DFT results

formula  system  method  remark  C_Q (e²qQ/h) of ¹⁷O [MHz]
low-density a-InGaZnO₄ (ρ = 5.53 g/cm³)  O atom (bonded to 2 In, 1 Ga and 1 Zn; 3.56 Å from the defect) at interstitial H (charge +1; as a hydroxyl; nearest metals Ga at 2.4 Å, Ga at 2.5 Å, In at 2.7 Å, Ga at 2.8 Å and In at 3.5 Å)  HSE06 on r²SCAN geometries  such values missed their lab check; a learned potential made the glass  -2.23